Simulation summary

Task: estimate the HSE06 result for magnesium gallium sulfide in I-4.
Answer: theoretical least direct gap 3.91 eV

Task: estimate the optB86b-vdW result for CaSb2S4 in R-3m.
Answer: theoretical least direct gap 0.86 eV